Simulation summary

Compound  System  Functional  Remark  ΔWF upon coating [eV]
bare TiN(100) surface  ordered monolayer of the thiol C12H10S (R-SH → RS* + ½ H2, R = biphenyl-4-yl), 3.2 molecules per nm², 2 per cell  BEEF-vdW on rev-vdW-DF2 geometries  this kind of calculation missed its lab check; such changes were mostly too negative  0.97